First-principles data

With scalar-relativistic r²SCAN, we obtain for an isolated pair of neutral B and Tl atoms (lowest electronic state found, spin-unrestricted) an expectation value of S² (0.5 Å apart) of 0.00, an expectation value of S² (0.6 Å apart) of 2.01, an expectation value of S² (0.7 Å apart) of 2.01, an expectation value of S² (0.8 Å apart) of 2.01, an expectation value of S² (0.9 Å apart) of 2.01 and an expectation value of S² (1 Å apart) of 2.01. Calculations on the reaction HfCp(NMe2)3 → Hf(C5H5)(NMe2)2* + NMe2* (HfCp(NMe2)3 = (cyclopentadienyl)tris(dimethylamido)hafnium) at a full inhibitor layer of butylphosphonic acid (bound by BuPO3H2 → PC4H10O3* + ½ H2; 5.4 per nm²), less one molecule per cell, on W (110), bare (at a gas pressure of 10 Pa, in a 1.48 nm² simulation cell) with transition-state theory on r²SCAN+rVV10 (remark: not checked against measurements; a surface atom is drawn up, over an unknown barrier; from a constrained structure, not a true saddle; the inhibitors move aside, over an unknown barrier; the reference layer relaxed to a lower form; with estimated vibrations) yield a log10 of the prefactor of the reaction from the adsorbed state in s⁻¹ (250 °C) of 8.2 and a log10 of the rate constant of the reaction from the adsorbed state in s⁻¹ (250 °C) of -87.5. Calculations on Zn incorporated on the In sublattice in bixbyite indium oxide (space group Ia-3) (charge 0, spin 1/2, on the In site with 6 O at a mean 2.19 Å, about C2 symmetry, nucleus: In with 6 O at 2.12 to 2.24 Å, 4.93 Å from the atom with the most spin, mean of 2 alike) with DD-PBE0 on HSE06 geometries (remark: a lower, rearranged state exists) yield a quadrupole coupling eQVzz/h of ¹¹⁵In of -121 MHz and a net spin on the atom (in its Voronoi cell) of 0.000 electrons. With ωB97M-V/SMD//B3LYP-D4, we obtain for the intermediate in the aqueous cleavage of the Si-F bond of Si(SiH3)3-F (a cluster model of silicon after a halogen's etch) by water (helped by NH3) (3 further explicit waters, etchant at 1 mol/L, associative path; at this point: adduct) a Si-F Wiberg bond order (bond to the leaving group) of 0.23, an intrinsic atomic orbital charge on the central Si of 0.55 e, an intrinsic atomic orbital charge on the leaving F of -0.69 e and a Si-O Wiberg bond order (new bond) of 0.56. With r²SCAN+rVV10, we obtain for I41/amd TiO2 (anatase) as a freestanding (001) slab 6 cation layers thick (2×2 cell, with 3 × (O replaced by 2 F) on each face per 57 Å² cell) (remark: not checked against measurements) a change from the bulk in the spacing between cation layers 1 and 2 (counted from the surface, mean of both faces) of 0.5 %, a change from the bulk in the spacing between cation layers 2 and 3 (counted from the surface, mean of both faces) of -0.3 % and a change from the bulk in the spacing between cation layers 3 and 4 (counted from the surface, mean of both faces) of 0.0 %. Calculations on an isolated HfO2(101) slab of 6 cation layers cleaved from the bulk polar orthorhombic Pmn21 phase (indices referred to a 3.4 × 5.1 × 3.8 Å cell, clean surfaces, faces labeled by the as-cut polarization) with r²SCAN+rVV10 (remark: this method missed its lab check; the film left that phase as it relaxed, and what it became depends on the search) yield a change from the bulk in the spacing between cation layers 1 and 2 (counted from the polarization's positive face) of 4.4 %, a change from the bulk in the spacing between cation layers 2 and 3 (counted from the polarization's positive face) of 4.2 %, a change from the bulk in the spacing between cation layers 3 and 4 (counted from the polarization's positive face) of 4.0 %, a change from the bulk in the spacing between cation layers 4 and 5 (counted from the polarization's positive face) of 4.2 % and a change from the bulk in the spacing between cation layers 5 and 6 (counted from the polarization's positive face) of 4.4 %. With transition-state theory on rev-vdW-DF2//r²SCAN+rVV10, we obtain for the reaction HfCp(OMe)3 → C8H13HfO3* + H* (by C-H scission; HfCp(OMe)3 = (cyclopentadienyl)trimethoxohafnium) at a full inhibitor layer of bis(dimethylamino)dimethylsilane (bound by SiMe2(NMe2)2 → SiC6H17N2* + ½ H2; 1.9 per nm²) on Ru (0001), bare (at a gas pressure of 10 Pa, in a 1.57 nm² simulation cell) (remark: not checked against measurements; an unconfirmed saddle; with estimated vibrations) a Arrhenius activation energy of the reaction from the adsorbed state (250 °C) of 0.93 eV, a log10 of the rate constant of the reaction from the adsorbed state in s⁻¹ (250 °C) of -0.6, a log10 of the reverse rate constant in s⁻¹ (250 °C) of 8.5 and a log10 of the reaction probability per collision (250 °C) of -14.2. Calculations on the elementary step CH3N(CH3)CHCH2* → CH3N(CH3)CCH2* + H* at the Al/Ni-terminated (110) surface of NiAl with rev-vdW-DF2 (remark: this method missed its lab check) yield an activation barrier from the adsorbed reactant of 1.02 eV and an energy of the transition state relative to the gas-phase reactant of 0.09 eV. With ωB97M-V/SMD//B3LYP-D4, we obtain for the aqueous cleavage of the In-O bond of [In(OH)3-OSi(OH)3]⁻ (a cluster model of a silicate of In) by F⁻ (3 further explicit waters, etchant at 1 mol/L, a path on which the metal first binds the new group) (remark: this method missed its lab check; the change with temperature is unreliable; continuum solvation is poor at so high a charge; the metal has fewer neighbors than in many solids, so may react far more easily than its film; the metal may hold too few waters; ωB97M-V's barriers on metals are below measured ones; forms with a further bridge, which can be much lower, were left out) a Gibbs energy barrier at 80 °C (largest rise from the reactants or any minimum reached first) of 55.0 kJ/mol and a log10 of the Eyring rate per bond in s⁻¹ (80 °C, 1 mol/L of etchant) of 4.7. With HSE06 on r²SCAN geometries, we obtain for an O atom (bonded to 1 In, 1 Ga and 1 Zn at 1.84 to 2.06 Å) in amorphous-phase InGaZnO4 (pristine, quenched model 3) (remark: such values missed their lab check; a learned potential made the glass) a quadrupole coupling C_Q of ¹⁷O of 5.29 MHz. Calculations on AuLi2Sb (space group F-43m) (relaxed using the r2SCAN functional) with HSE06 + Boltzmann transport with a constant mean free path (remark: not checked against measurements; its Fermi surface is small, so slight doping could change this greatly; the lattice has imaginary phonons at 295 K in one or more functionals) yield a transverse orbital magnetoresistance Δρ/ρ (averaged over three axes, with field times mean free path at 100 T nm) of 15 %, a transverse orbital magnetoresistance Δρ/ρ (averaged over three axes, with field times mean free path at 1000 T nm) of 520 %, a longitudinal orbital magnetoresistance Δρ/ρ (averaged over three axes, with field times mean free path at 100 T nm) of 13 % and a longitudinal orbital magnetoresistance Δρ/ρ (averaged over three axes, with field times mean free path at 1000 T nm) of 180 %. Calculations on osmium monosilicide (space group Pm-3m) (off-stoichiometric, +0.2 at.% Os) with r²SCAN + transition-state theory with r²SCAN vibrations (remark: this method missed its lab check on diffusion in compounds; uses lower magnetic states in which it wasn't relaxed; a lower path may exist) yield a Arrhenius activation energy at 300 °C of the net-transport (not tracer) diffusivity of Si of 2.03 eV, a log10 of the net-transport (not tracer) diffusivity of Si in cm²/s at 100 °C of -31.0, a log10 of the net-transport (not tracer) diffusivity of Si in cm²/s at 300 °C of -21.4, a log10 of the net-transport (not tracer) diffusivity of Si in cm²/s at 400 °C of -18.7, a prefactor of the net-transport (not tracer) diffusivity of Si of 0.0003 cm²/s and an activation volume of the net-transport (not tracer) diffusivity of Si of 0.55 atomic volumes. Calculations on the gas-phase dissociation AlMe(OH)⁻ → Al(OH) + CH3⁻ with ωB97M-V//ωB97X-D3(BJ) (remark: not checked against measurements) yield a dissociation energy at 0 K of 2.32 eV. With r²SCAN+rVV10, we obtain for the etch step (*Si)2SiCl2 → the surface without it + SiCl2(g) (SiCl2 leaving; once the site has reacted with 1 Cl2) on Cl-terminated Si(100)-(2×1), one Cl per dimer atom (cell area 1.18 nm²) (remark: this method missed its lab check on barriers; includes the strain of a crowded layer) an activation barrier of 1.46 eV, a reverse barrier (from the adsorbed products) of 0.16 eV and an overall barrier (largest rise from any state to a later one, desorption included) of 1.57 eV. Calculations on one F atom replacing one O atom in amorphous In-Ga-Zn oxide (In:Ga:Zn atomic ratio 1:3:6) (O site, defect-free cell: d(O–Ga) = 1.85 Å, d(O–Zn) = 1.96, 2.05 Å, d(O–In) = 2.63 Å) with HISS (remark: a learned potential made the glass; not checked against measurements; one site in one model) yield a reaction energy of filling the O vacancy (negative if favourable) (from ½F2, charge 0 when empty and +1 when filled, Fermi level at the conduction band minimum) of -4.25 eV and a reaction energy of filling the O vacancy (negative if favourable) (from ½F2, charge +2 when empty and +1 when filled, Fermi level at the conduction band minimum) of -4.77 eV. Calculations on gaseous cyclo[C(CH2CH3)(SiI3)CHCHCHCH] (10 Pa in 100 Pa of N2) with unimolecular rate theory on CCSD(T)//PBE0-D3(BJ) (remark: the same calculation in ωB97M-V missed its lab check on main-group rates; faster routes may be missing) yield a log10 of an upper bound on the total one-step unimolecular decomposition rate in s⁻¹ (100 °C) of -18.6, a log10 of an upper bound on the total one-step unimolecular decomposition rate in s⁻¹ (200 °C) of -10.3, a log10 of an upper bound on the total one-step unimolecular decomposition rate in s⁻¹ (300 °C) of -4.8, a log10 of an upper bound on the total one-step unimolecular decomposition rate in s⁻¹ (400 °C) of -1.0 and a temperature at which an upper bound on the total one-step unimolecular decomposition rate reaches 0.01 s⁻¹ of 370 °C.